Simulation summary

Formula	Space group	Functional	Remark	Result
Ti2VNbO8	C222	DFT (PBEsol)	-	average volume per atom 12 A^3/atom
Ni3CoSe4	P-43m	BLYP	doubtful: it includes the strain energy of another functional's geometry	formation enthalpy -0.1 eV atom⁻¹